First-principles data

DFT (PBEsol) run on SnInMn (space group Pmmm) finished: density of states within about 0.4 eV of the Fermi energy = 0.672 states/eV per atom, shear modulus (VRH average) = 38.39 GPa, Young's modulus E in the Hill approximation = 97.28 GPa, highest Γ-point phonon frequency of the simulation cell = 238.2 cm⁻¹, largest on-site spin moment = 2.601 μB, Poisson's ratio νH in the Hill approximation = 0.267
HISS run on Fe6AlGaGe4 (space group Immm) finished: density of states within about 0.4 eV of the Fermi energy = 0.306 states/eV per atom, spin polarization P close to the Fermi level = -1.40 %, largest on-site spin moment = 2.878 μB